Calculated properties

Crystal  Space group  System  Functional  Remark  Result
YF3(010) surface  -  reaction Y* + 3 F* + 3 Hhfac(g) → Y vacancy + Y(hfac)3(g) + 3 HF(g) at a top Y atom (originally bonded to 8 F), surface area of 1.66 nm² per cell  rev-vdW-DF2//r²SCAN+rVV10  r2SCAN+rVV10 missed its lab check on which materials etch  overall reaction energy per atom removed 4.04 eV
the aqueous reaction H3PO4 + Zn(OH)(OSn(OH)3)(H2O)2 → Zn(OH)(OP(O)(OH)2)(H2O)2 + Sn(OH)4  -  undissociated molecules at 1 mol/L in pure water, no explicit solvent  r²SCAN-D4/SMD//B3LYP-D4  checked against only a few measurements  ΔrG(25 °C) -68.8 kJ mol⁻¹
alpha-gallium(III) nitride  -  P at the N position, charge +1, spin 1/2, about C1 symmetry, nucleus: Ga with 3 N at 1.92 to 1.93 Å and 1 P at 2.23 Å, 2.23 Å from the atom with the most spin  HSE06  the isotropic part lacks core polarization  smallest-magnitude principal value of the ⁶⁹Ga hyperfine tensor -51.0 MHz; ⁶⁹Ga principal hyperfine coupling constant (second largest in magnitude) -53.7 MHz; ⁶⁹Ga A-tensor eigenvalue of largest magnitude -55.7 MHz
low-density a-InGaZnO4 (ρ = 5.24 g/cm³)  -  Ga atom (bonded to 5 O at 1.88 to 1.97 Å), non-defective cell, melt-quench realization 8  r²SCAN with semicore states  such values missed their lab check; a learned potential made the glass  ⁷¹Ga quadrupolar coupling constant C_Q 10.5 MHz
surface-bound SiHCl2 on (210)-oriented HfSi (silicon termination, axial lengths b < c < a)  -  -  RPBE//rev-vdW-DF2  the same calculation in rev-vdW-DF2 missed its lab check  energy of formation from HCl(g), SiH4(g) and H2(g) -2.15 eV
isolated system of one neutral iodine atom and one neutral barium atom  -  lowest state found, impact parameter b = 0, vs. Ecm  scalar-relativistic MP2  not checked against measurements; less sure, as one determinant describes the pair poorly  minimum interatomic separation R_min in a collision at 1000 eV 0.754 Å
P-doped silica glass (PSG, atomic P/Si = 1/8, Si32P4O74 supercell)  -  reaction Si-O + HCl → Si-Cl + H-O of one molecule with one Si-O bond, one representative site, d(Si–O) = 1.63 Å, ∠Si–O–Si = 156°, attacked Si bound to 4 O, leaving O to 2 Si  PBE0-D3(BJ) on r²SCAN+rVV10 geometries  the same calculation in r2SCAN+rVV10 missed its lab check on reaction energies; the glass is a bond-switching model  energy of reaction from the separated gas molecule and glass, negative when energetically favored 0.59 eV
α-quartz silicon dioxide  P3_221, trigonal  P at the O position, lowest formation energy configuration for each q  r2SCAN  not checked against measurements  (0/1−) defect level above the top of the valence band 4.07 eV; pressure coefficient of the (0/-1) charge transition level with respect to the valence band edge 27 meV/GPa; d[EC − ε(0/-1)]/dP 66 meV/GPa
Ru(0001), with a full layer of H in fcc hollows  -  reaction Ru(EtCp)2 → Ru(EtCp)* + EtCp* (Ru(EtCp)2 = bis(ethylcyclopentadienyl)ruthenium), 1.01 nm² cell  r²SCAN+rVV10  not checked against measurements  reaction energy to the adsorbed products, relative to the separated reactants -0.07 eV
Zn/Zr co-substituted GaN in the layered hexagonal phase, kept flat, with cation-site fractions of 4.17% and 4.17%, respectively  -  unstressed, disorder represented by a single Ga44Zn2Zr2N48 quasirandom cell  LDA  not checked against measurements  unit-cell edge length a 3.299 Å; c lattice parameter 4.675 Å
gas-phase negative ion formation via e⁻ + (CH2SiH3)2 → SiH3CH2CH2SiH2 + H⁻  -  parent molecule: 1,4-disilabutane  r²SCAN-D4//ωB97X-D3(BJ)  not checked against measurements  thermochemical threshold Eth(0 K) 3.05 eV
clean Si(001)-2×1, with one Sb atom in the nearest like top site that isn't bonded to the site  -  reaction PH3(g) → PH2* + H* (dissociative adsorption) at the two atoms of one dimer (bare Si and bare Si), 2.36 nm² cell  r²SCAN+rVV10  this method missed its lab check on barriers; the adsorbed state is at another site  surface reaction barrier from the adsorbed reactant, E_act 0.73 eV
oxygen vacancy in TiN(001)/monoclinic HfO2(010)/TiN(001) capacitor stack with 3.7 nm⁻² of additional oxygen  -  3-fold Hf-coordinated site in m-HfO2, 9.2 Å from the electrode's outermost plane at interface 2, 9.4×10¹³ cm⁻²  HSE06  one site in one model; the charge is unsure; another charge is nearly as low  charge state adopted at the electrode's Fermi energy 2 e
polar orthorhombic (Pca21) ZrO2 with Sn on 6.25% of the cation sites  -  at zero stress, single quasirandom Zr30Sn2O64 supercell without domain walls, tensor axes: 1 long axis, 3 along P (P = 0 in fluorite)  r²SCAN+rVV10  -  electronic (clamped-ion) part of the piezoelectric coefficient e33 0.64 C m⁻²; relaxed-ion minus clamped-ion piezoelectric constant e33 -2.68 C m⁻²; C33 at fixed internal atomic coordinates 423 GPa
hafnium palladium silicide HfPdSi  Pnma, orthorhombic  r²SCAN meta-GGA geometry, axes labelled c, a, b from longest to shortest  LAK + Boltzmann transport with a constant mean free path  the same calculation in r2SCAN missed its lab check; its Fermi surface is small, so slight doping could change this greatly; the mean Hall coefficient's sign depends on the scattering that is assumed  single-band carrier concentration at 295 K from the absolute value of the mean RH 0.188 ×10²² cm⁻³; Hall mobility at 295 K divided by the mean free path in nm 1.98 cm²/(V s)
body-centered cubic molybdenum  -  migration of the C interstitial, path: the lowest for long-range travel  RPBE  the same calculation in PBEsol missed its lab check  migration volume ΔVm = ∂Em/∂P 1.1 Å³; dE_m/dε for in-plane biaxial strain, (110) plane (ε > 0 in tension, min. over orientations) -61 meV/%; highest slope of migration energy vs. tensile biaxial strain in the (110) plane among hop orientations 62 meV/%; lower limit over orientations of the slope of hopping barrier versus tensile strain, uniaxial loading along [100] -63 meV/%; maximum strain derivative of the migration barrier over orientations, uniaxial stress along [100] (tensile strain positive) 99 meV/%
amorphous Ga-Zn oxide (Ga:Zn = 2:1)  -  O atom (bonded to 3 Ga; 3.07 Å from the defect) at interstitial H (charge -1; as a hydroxyl; nearest metals Zn at 2.4 Å, Zn at 2.5 Å, Zn at 2.6 Å, Zn at 2.8 Å and Ga at 2.8 Å)  LAK on r²SCAN geometries  such values missed their lab check; a learned potential made the glass; metals trap two of the electrons, and in HSE06 such forms are almost never as stable as charge +1; includes a lasting rearrangement of the glass  NQCC C_Q for ¹⁷O 3.34 MHz
sublimation 1/3 Sn3(Me)6S3(s) → SnC2H6S(g)  -  molecular lattice, space group P43212, primitive-cell Z = 4  PBE0-D4//rev-vdW-DF2  the same calculation in rev-vdW-DF2 missed its lab check on differences between like compounds  energy of sublimation in the static-lattice approximation 226.9 kJ mol⁻¹; ΔH_sub(298 K) estimated as ΔE_static − 2RT 222.0 kJ mol⁻¹
scandium aluminum nitride ScAl7N8  Cm, monoclinic  Cl at the N position, ordered alloy, Wyckoff position 2a, coordinated by 4 Al at an average distance of 1.94 Å, chemical potentials referenced to the elemental phases  HSE06  not converged with the cell's size; not checked against measurements  E_f(q = -1, EF = E_VBM) 11.38 eV
Al(N(CH3)2)2Cl → Al(N(CH3)2)Cl + N(CH3)2 (all species adsorbed, IrAl(110), Al/Ir termination)  -  -  optB88-vdW//rev-vdW-DF2  the same calculation in rev-vdW-DF2 missed its lab check  energy barrier for the surface reaction from the adsorbed initial state 0.88 eV; transition-state level on the energy profile, with the gas-phase reactant as zero -2.26 eV
lanthanum-doped HfO2 in the polar Pca2_1 phase, La on 18.8% of cation sites with compensating V_O on 4.69% of O sites  -  unstressed, disorder represented by a single Hf26La6O61 quasirandom cell  HSE06  not checked against measurements; the polar phase is strongly distorted  unit-cell edge length a 5.285 Å; lattice parameter b 5.182 Å; c lattice parameter 5.183 Å
bare Cu(111) surface  -  surface Cu atom (bonded to 9 Cu, and to Cl of the adsorbate; level with the adsorbate-free surface's top heavy atom; one of 6 alike) beside the adsorbed product of the step MoO2Cl* → MoO2* + Cl* (earlier: MoO2Cl2 dissociates at its bond to Cl), surface coverage 1.14 nm⁻²  RPBE ΔSCF on r²SCAN+rVV10 geometries  its lab check passed, but had no case like this; the product may have lower forms  Cu 2p3/2 core-electron binding energy (CEBE) from EF on a scale anchored to one measured line 932.56 eV; copper 2p3/2 core-electron binding energy shift (ΔCEBE) from the same level in the substrate -0.25 eV
wurtzite AlN with Zn on 8.33% of the cation sites and Si on 8.33% of the cation sites  -  (0001) film at -3% biaxial strain, one quasi-random Al40Zn4Si4N48 cell  PBEsol  not checked against measurements  open-circuit longitudinal sound velocity along the c axis 11.02 km/s
an isolated pair of neutral Ni and Ge atoms  -  lowest electronic state found, head-on collision, by centre-of-mass energy  scalar-relativistic r²SCAN  not checked against measurements  minimum interatomic separation R_min in a collision at 1000 eV 0.554 Å; minimum interatomic separation R_min in a collision at 3000 eV 0.3892 Å